Within harmonic transition-state theory on rev-vdW-DF2, H elimination from adsorbed cyclo[CCHCHCHCHCH] to cyclo[CCCHCHCHCH]* and H* on the C54-TiSi₂(131) surface terminated by both Si and Ti (axes a < b < c) (remark: this method missed its lab check on barriers) is found to have a log10 of the forward rate constant in s⁻¹ (200 °C) of 5.4, a log10 of the forward rate constant in s⁻¹ (300 °C) of 6.8, a log10 of the forward rate constant in s⁻¹ (400 °C) of 7.8 and a log10 of the backward rate constant in s⁻¹ (300 °C, per site at unit coverages) of 7.7. Within harmonic transition-state theory on RPBE//rev-vdW-DF2, the reaction Rh(CH2CHCHCH2)(Cp)* + O* → Rh(CH2CHCHCH)(Cp)* + OH* on Rh(111) precovered with 10.2 O per nm² (cell cross-section 1.57 nm^2) (remark: an adsorbate's ring lies on the surface, and has nearly left its metal; only an estimate, as no saddle converged; may be too fast, as any rise to the separated fragments isn't counted) is found to have a log10 of the forward rate constant in s⁻¹ (200 °C, per site at unit coverages) of 13.0, a log10 of the forward rate constant in s⁻¹ (300 °C, per site at unit coverages) of 13.1 and a log10 of the forward rate constant in s⁻¹ (400 °C, per site at unit coverages) of 13.1. IrF₆(ads) → IrF₅(ads) + F(ads) on Ir(111) at a Zn precoverage of 15.5 nm⁻² (cell cross-section 1.03 nm^2) was studied in harmonic transition-state theory on optB88-vdW//rev-vdW-DF2 (remark: the same calculation in rev-vdW-DF2 missed its lab check on clean surfaces' barriers; may be too fast, as any rise to the separated fragments isn't counted), where its log10 of the forward rate constant in s⁻¹ (200 °C) equals 11.2, its log10 of the forward rate constant in s⁻¹ (300 °C) equals 11.5, its log10 of the forward rate constant in s⁻¹ (400 °C) equals 11.8 and its log10 of the reaction probability per collision from the gas (300 °C) equals 0.0. Within harmonic transition-state theory on RPBE//rev-vdW-DF2, the reaction Zn(C2H5)2* → Zn(C2H5)* + C2H5* on Mo(110) precovered with 2.3 acac per nm² (1.75 nm² cell, acac: acetylacetonate) (remark: it may split as it lands; the layer has a lower arrangement that the search missed; may be too fast, as any rise to the separated fragments isn't counted; the reactant is unbound in this method, so this means little) is found to have a log10 of the forward rate constant in s⁻¹ (200 °C) of 12.7, a log10 of the forward rate constant in s⁻¹ (300 °C) of 12.9 and a log10 of the forward rate constant in s⁻¹ (400 °C) of 13.0.